Formula, Space group, System, Functional, Bandgap of the input band structure (HSE06 with SOC) [eV]
Mg1 N2 Zn2, P-3m1, -, r²SCAN's bands fitted to HSE06's (with spin-orbit coupling), 1.45
Po1 Ra1, Fm-3m, "temperature: 600, bands: hse06, carriers: electrons, doping: 19", r²SCAN's bands fitted to HSE06's (with spin-orbit coupling), 1.41
Ni2 O7 Tl2, Imma, -, r²SCAN's bands fitted to HSE06's (with spin-orbit coupling), 1.99
Cs2 Na1 Sb3 Sn3, P3m1, "temperature: 600, bands: hse06, carriers: electrons, doping: 19", r²SCAN's bands fitted to HSE06's (with spin-orbit coupling), 0.49
Bi1 Sb3 Zn2, P2₁/c, -, r²SCAN's bands fitted to HSE06's (with spin-orbit coupling), 0.57
Cd1 Te3, Cc, "temperature: 600, bands: hse06, carriers: holes, doping: 19", r²SCAN's bands fitted to HSE06's (with spin-orbit coupling), 0.85
At2 Zr1, P6₃/mmc, "temperature: 600, bands: hse06, carriers: electrons, doping: 19", r²SCAN's bands fitted to HSE06's (with spin-orbit coupling), 0.54
Ag1 Cu2 P1 Se4, I-42m, "temperature: 600, bands: hse06, carriers: holes, doping: 19", r²SCAN's bands fitted to HSE06's (with spin-orbit coupling), 1.22
Cu2 Rb1 Ta1 Te4, Pma2, "temperature: 300, bands: hse06, carriers: electrons, doping: 19", r²SCAN's bands fitted to HSE06's (with spin-orbit coupling), 1.73
Be3P2, I-42d, "temperature: 300, bands: hse06, carriers: electrons, doping: 19", r²SCAN's bands fitted to HSE06's (with spin-orbit coupling), 1.38
gold monosulfide, P2₁/c, "temperature: 600, bands: hse06, carriers: holes, doping: 19", r²SCAN's bands fitted to HSE06's (with spin-orbit coupling), 1.33
MgCd2ZnO4, Imma, -, r²SCAN's bands fitted to HSE06's (with spin-orbit coupling), 1.92